Calculated properties

formula  space group  system  theory  average Pd 3d5/2 binding energy in the initial-state approximation [eV]  span of 3d5/2 core-level energies over all palladium sites without final-state effects [eV]
AuPdCa2  Fm-3m, #225  element: Pd  r2SCAN, initial state alone  335.25  0.00